diamond cubic Si (Fd-3m), vacancy of Si, charge -1, spin 1/2, about C2v symmetry, nucleus: Si with 3 Si at 2.35 to 2.40 Å, with the most spin, mean of 2 alike by r2SCAN on HSE06 geometries (remark: not the lowest state that a search found; the ground state is unsure) -> local spin population from Voronoi analysis 0.252 electrons